First-principles data

| Formula | Case | Method | Remark | Result |
|---|---|---|---|---|
| low-density amorphous InGaZnO₄ (5.53 g/cm³) | In atom (neighbours O at 2.10, 2.15, 2.26 and 2.49 Å; H at 2.44 Å; nearest metal Zn at 2.72 Å; 2.27 Å from the defect) with the most spin in its sphere at an O vacancy holding one H (charge 0; as H on metal; the missing O was bonded to 1 In, 1 Ga and 1 Zn; nearest metals Ga at 1.7 Å, Zn at 2.2 Å, In at 2.3 Å, Ga at 2.8 Å and Ga at 3.3 Å) | LAK on r2SCAN geometries | a learned potential made the glass; it may ionize in a larger cell; this form is never the stable one in HSE06 | local s spin magnetization inside the PAW sphere 0.228 electrons; p component of the local spin magnetization in the PAW sphere 0.063 electrons; d spin density integrated over the atom's PAW sphere -0.005 electrons |
| hafnon (HfO₄Si) | V_O-B_Si complex, charge +2, spin 1/2, about Cs symmetry, nucleus: O with 1 Si at 1.63 Å and 2 Hf at 2.09 to 2.40 Å, 2.57 Å from the atom with the most spin, mean of 2 alike | HSE06 | - | smallest-magnitude principal value of the ¹⁷O hyperfine tensor -0.88 MHz; oxygen-17 hyperfine interaction tensor eigenvalue with the middle absolute value -1.11 MHz; ¹⁷O A-tensor eigenvalue of largest magnitude -34.5 MHz; core spin-polarisation contribution to A_iso(¹⁷O) 9.12 MHz |
| amorphous multicomponent oxide with In, Ga and Zn cations in a mole ratio of 10:1:1 | In atom (with a share of the trapped electrons; neighbours O at 2.15, 2.21, 2.27, 2.36 and 2.36 Å; nearest metal In at 2.74 Å; 2.72 Å from the defect) at interstitial H (charge -1; as a hydroxyl; nearest metals Ga at 2.4 Å, In at 2.6 Å, In at 2.7 Å, In at 2.7 Å and In at 3.2 Å) | r2SCAN | not checked against measurements; a learned potential made the glass; metals trap two of the electrons, and in HSE06 such forms are almost never as stable as charge +1; includes a lasting rearrangement of the glass; without the cell's charged background, about 0.2 eV higher per unit of positive charge; with the core hole its sign may differ | In 1s XPS binding energy shift (initial-state approximation) referenced to the mean of all In sites in the defect-free film 0.53 eV; initial-state In 1s core-level binding energy shift relative to the same atom in the defect-free structure 0.61 eV |
| α-cristobalite SiO2(101) with 4.9 single silanols per nm² | band of the Mo-N stretch of N bonded to two C and Mo (3 modes per cell) at the reacting site before the step O-Mo(NMe2)3* → O-MoH(NMe2)2* + MeN=CH2 (earlier: Mo(NMe2)4 binds at O-H and loses NMe2 as HNMe2), 1.6 nm² cell | rev-vdW-DF2 | - | average length of the stretching bonds 1.944 Å |
| 4H-CSi | Cᵢ-As_Si complex, 4H polytype, charge 0, Cs symmetry, local vibrational mode: the 2nd highest of 2, mostly of atoms other than the defect's C, in a phonon gap | r2SCAN | - | fraction of the mode's kinetic energy on a nearby C atom (larger contribution of 2 such atoms) 0.20; fraction of the mode's kinetic energy on a nearby C atom (smaller contribution of 2 such atoms) 0.18; fraction of the mode's kinetic energy on one C atom 1.40 Å from the defect C atom 0.18; squared amplitude of the normalized mass-weighted eigenvector on a Si atom 2.20 Å from the defect C 0.06; squared amplitude of the normalized mass-weighted eigenvector on a Si atom 2.19 Å from the defect C 0.06; squared amplitude of the normalized mass-weighted eigenvector on a Si atom 1.98 Å from the defect C 0.05 |
| monoclinic HfO₂ | V_O-S_O complex, on O bonded to 3 Hf at 2.08 Å on average and O bonded to 3 Hf at 2.08 Å on average, magnetization 0 μB per cell at charge +2 and 1 μB per cell at charge +1, not the lowest-energy form at charge +1 | DD-r2SCAN | it has rearranged away from the named sites | ε(+/2+) − Ev 4.81 eV; Ec − ε(+/2+) 1.77 eV |
| reaction Ni(CH2CHCH2)(Cp)* → Ni(CH2CHCH)(Cp)* + H* on Ni-terminated δ-Ni2Si(100) (axes b < a < c) precovered with 22.9 Ni per nm² | slab cell with a surface area of 1.05 nm² | optB88-vdW//rev-vdW-DF2 | the same calculation in rev-vdW-DF2 missed its lab check on clean surfaces' barriers; the barrier may be too high, as the path starts above the reactants' lowest state; the program warned about an electronic state | transition-state energy relative to the gas-phase reactant -3.31 eV |
| Zr at the fcc Cu Σ19(331)[11̄0] symmetric tilt grain boundary | one impurity atom per 1.11 nm² | PBEsol | only its sign in r2SCAN was checked against measurements | free-surface minus interface segregation energy per solute atom (Rice-Wang, negative = embrittling), with the solute at its as-cleaved surface site 0.59 eV |
| atomic Pt adsorbed on Si-terminated PtSi(011) (axes b < a < c) precovered with 15.8 Si per nm² | 1.58 nm² cell | optB88-vdW//rev-vdW-DF2 | the same calculation in rev-vdW-DF2 missed its lab check on clean surfaces; the surface itself rearranges; the search may have missed a lower arrangement of the layer | ΔEf (reference: Pt(s)) -0.91 eV; ΔE_ads relative to the clean surface (positive = weaker adsorption) -1.40 eV |
| association complex formed by NiHCl and BH₃ in the gas phase before they exchange ligands to yield NiH₂ and BH₂Cl | in the S = 1 spin state | PBE0-D3(BJ)//ωB97X-D3(BJ) | not checked against measurements | relative enthalpy ΔH at 298 K (isolated reactants taken as zero) -229.5 kJ/mol |
| gaseous TaCl4(OiPr) | name: tetrachloro(isopropoxo)tantalum | G0W0@ωB97X-D3(BJ)//ωB97X-D3(BJ) | not checked against measurements | EB of occupied level 7 (numbered from the HOMO, degenerate levels grouped) 13.5 eV; EB of occupied level 8 (numbered from the HOMO, degenerate levels grouped) 13.5 eV; EB of occupied level 9 (numbered from the HOMO, degenerate levels grouped) 14.0 eV; EB of occupied level 10 (numbered from the HOMO, degenerate levels grouped) 14.3 eV; EB of occupied level 11 (numbered from the HOMO, degenerate levels grouped) 14.3 eV; EB of occupied level 12 (numbered from the HOMO, degenerate levels grouped) 14.6 eV |
| amorphous In-Ga-Zn oxide (In:Ga:Zn = 3:1:1) | In atom (with a share of the trapped electrons; neighbours O at 2.12, 2.16, 2.31 and 2.39 Å; nearest metal Zn at 3.13 Å; 1.86 Å from the defect) at an O vacancy (charge 0; the missing O was bonded to 4 In; nearest metals In at 1.9 Å, In at 2.3 Å, In at 2.6 Å, In at 2.6 Å and In at 2.8 Å) | r2SCAN | such values missed their lab check, which had only other elements; a learned potential made the glass; it may ionize in a larger cell | C_Q(¹¹⁵In) -162 MHz; electric field gradient asymmetry parameter 0.56 |
| cubic GaP | V_Ga-Si_Ga complex, charge +1, spin 3/2, about Cs symmetry, nucleus: P with 4 Ga at 2.36 to 2.37 Å, 3.79 Å from the atom with the most spin | PBEsol on HSE06 geometries | the ground state is unsure; not a gapped ground state in this method | Voronoi atomic spin population ρ 0.048 electrons |
| reactant complex for gas-phase oxidative addition of H₂O to RuCl₄ to give RuH(OH)Cl₄ | singlet spin state | ωB97M-V//ωB97X-D3(BJ) | not checked against measurements; a ground state's spin is unsure | relative enthalpy ΔH at 298 K (isolated reactants taken as zero) -57.7 kJ/mol |
| unsupported (101) nanosheet comprising 8 cationic layers of orthorhombic Pca21-ZrO₂ | c as the polar axis, 3 surface oxygen exchanged one-for-one for NH on each side per 37 Å² cell | one-shot HSE06 on r2SCAN+rVV10 orbitals and geometries | not checked against measurements; it may have no barrier to the lower form; sensitive to the arrangement of H; only metastable; the k-mesh can miss a band edge | electron affinity from the bulk CBM at the positive polar surface 0.25 eV; electron affinity from the bulk CBM at the negative polar surface 1.78 eV |
| vapor-phase ligand metathesis of SiH₂(OCH₃)₂ with AlH₃ giving SiH₃OCH₃ and AlH₂(CH₃O) | - | PW6B95-D3(BJ)//ωB97X-D3(BJ) | not checked against measurements | heat of reaction ΔH at 298 K -25.9 kJ/mol |